First-principles data

orthorhombic Na-In-Sn compound NaInSn₂ (space group P2₁2₁2₁, No. 19) by DFT (r2SCAN) -> bulk modulus B0 35 GPa
orthorhombic AgMoO₂(AsO₄) (space group P2₁2₁2₁, No. 19) by DFT (r2SCAN) -> bulk modulus B0 39 GPa
monoclinic Cd₂Sn₂Sb₃P (space group C2, No. 5) by r2SCAN+rVV10 -> bulk modulus B0 49 GPa
trigonal manganese ruthenium germanide (Mn₄RuGe₃) (space group P-31m, No. 162) by DFT (r2SCAN) -> bulk modulus B0 120 GPa
triclinic Cd₁₅IrO₈Te₈ (space group P1, No. 1) by DFT (r2SCAN) -> bulk modulus B0 58 GPa
monoclinic RhSbAs (space group P2₁/c, No. 14) by DFT (r2SCAN) -> bulk modulus B0 131 GPa
Pd5AuIn3 (space group P63/mcm) by DFT-LDA -> bulk modulus B0 169 GPa
β-PbTeO₃ by DFT (r2SCAN) -> bulk modulus B0 36 GPa